Calculated properties

H adatom on Ru(0001) precovered with 5.9 O atoms per nm², 1.02 nm² cell by optB88-vdW//rev-vdW-DF2 (remark: the same calculation in rev-vdW-DF2 missed its lab check on clean surfaces) -> H2(g)-referenced formation energy -0.24 eV, coverage-induced change in adsorption energy from the clean surface (positive if weaker) 0.31 eV
interstitial O in amorphous InGaZnO4, at a site where it rests at charge 0 as a peroxide ion, with O bonded to In at 2.12 Å, In at 2.16 Å, and O bonded to In at 2.11 Å, Fermi level at the conduction band minimum, against ½O2 by r²SCAN (remark: a learned potential made the glass; not checked against measurements, and a related check on crystals missed; one site in one model) -> formation energy at charge 0 0.82 eV, formation energy at charge -2 -0.93 eV